Simulation summary

the F–Hf pair (neutral atoms, isolated) (lowest electronic state found, spin-unrestricted) was studied in scalar-relativistic PBE0 (remark: unlike r2SCAN's), where its number of unpaired electrons (n_α − n_β) at r = 0.8 Å equals 3.